Simulation summary

We ran RPBE on rescaled r²SCAN geometries on an unsupported (111) film with a thickness of 2.38 nm, made of gold (Fm-3m) (10-atomic-layer-thick film) (remark: not checked against measurements) and found that its excess energy over the bulk crystal (0 K) is 0.049 eV/atom and its excess energy per nominal surface area (0 K) is 0.51 J/m².